SnSi$_9$ [I$\bar{4}$, no. 82], Al replacing Sn, 1-in-4 replacement by DFT-r2SCAN => calculated widest gap near the Fermi level 0.770 eV, calculated gap between filled and empty levels 0.000 eV
Al$_4$Ga$_2$P$_3$Sb$_3$ [Pm, no. 6], neutral Cu in an interstitial position, 48-atom simulation cell by DFT-r2SCAN => calculated widest gap near the Fermi level 0.381 eV, calculated gap between filled and empty levels 0.000 eV
Zn4SSeTe2 [R3m], neutral Te vacancy (site 2 of 2), 32-atom cell by vdW-DF-C09 => calculated widest gap near the Fermi level 0.563 eV, calculated gap between filled and empty levels 0.563 eV
Al$_3$Ga$_3$InSb$_7$ [P1, no. 1], neutral O in an interstitial position, 28-atom simulation cell by DFT-HSE06 => calculated widest gap near the Fermi level 1.131 eV, calculated gap between filled and empty levels 1.131 eV
AlCsTe$_2$ [C2/c, no. 15], P replacing Te, 1-in-24 replacement by DFT-r2SCAN => calculated widest gap near the Fermi level 1.733 eV, calculated gap between filled and empty levels 0.709 eV
NiSe2O5 [C2/c], neutral O vacancy (site 1 of 3), 32-atom cell by r2SCAN+rVV10 => calculated widest gap near the Fermi level 1.831 eV, calculated gap between filled and empty levels 1.831 eV
Ga$_2$In$_2$P$_3$As [P1, no. 1], neutral missing Ga atom (site 4 of 4), 32-atom simulation cell by DFT-r2SCAN (remark: doubtful) => calculated widest gap near the Fermi level 0.491 eV
HfSiO$_4$ (hafnium silicate) [I4$_1$/amd, no. 141], Ir replacing Si, 1-in-8 replacement by DFT-HSE06 => calculated widest gap near the Fermi level 2.379 eV, calculated gap between filled and empty levels 2.379 eV, net spin moment of the cell 1 μB, largest spin moment on one atom 0.470 μB; vs measured: undoped HfSiO4 (amorphous): band gap 6.0 eV
Rb2ZrClBr5 [I4mm], neutral Cl-on-Br antisite (1-fold site), 36-atom cell by DFT-HSE06 => calculated widest gap near the Fermi level 3.864 eV, calculated gap between filled and empty levels 3.864 eV
Al$_2$ZnGeN$_4$ [I$\bar{4}$2m, no. 121] by DFT-HSE06 => calculated widest gap near the Fermi level 4.249 eV, calculated gap between filled and empty levels 4.249 eV
Mg$_2$KRbH$_6$ [P4/mmm, no. 123], Ba replacing K, 1-in-4 replacement by DFT-HSE06 => calculated widest gap near the Fermi level 3.176 eV, calculated gap between filled and empty levels 0.000 eV
bixbyite lanthanum oxide, Sr replacing La (site 1 of 2), 1-in-16 replacement by PBEsol+SOC => calculated widest gap near the Fermi level 3.418 eV, calculated gap between filled and empty levels 0.000 eV; vs measured: La2O3 (C-form, Ia-3): optical gap 5.6 eV (film, onset of strong absorption, UV absorption edge)